When the etch step (*Si)GeH2F + HF(g) → *SiH + GeH2F2(g) (HF breaking the last Ge-Si back bond) on Si(111) capped by a monolayer of H, one on each topmost Si (simulation cell with a 1.15 nm² cross-section parallel to the surface) is calculated with rev-vdW-DF2//r2SCAN+rVV10 (remark: r2SCAN+rVV10 missed its lab check on barriers), the reaction barrier with respect to the adsorbed reactant is 1.71 eV, the transition-state energy relative to the separated reactants is 1.33 eV and the energy barrier of the back reaction from the adsorbed products is 1.58 eV. We ran r2SCAN+rVV10 on the etch step (*O)Si(OH)3 + HF(g) → *OH + SiF(OH)3(g) (HF breaking the last Si-O back bond; once the site has reacted with 1 H2O) on α-quartz SiO2(0001) with 9.7 geminal silanols per nm² (1.44 nm² cell) (remark: this method missed its lab check on barriers) and found that its reaction barrier measured from the adsorbed initial state is 1.08 eV, its transition-state energy relative to the separated reactants is 0.73 eV, its energy barrier for the back reaction from the adsorbed product complex is 1.47 eV and its overall Ea (max. rise from any state to a later one, incl. desorption) is 1.21 eV.